{"compound": "gas-phase dissociative electron attachment e⁻ + InMe2(NCO) → InMe(NCO)⁻ + CH3", "method": "B2GP-PLYP-D3(BJ)//ωB97X-D3(BJ)", "remark": "not checked against measurements", "0 K thermochemical limit for the reaction [eV]": 0.37}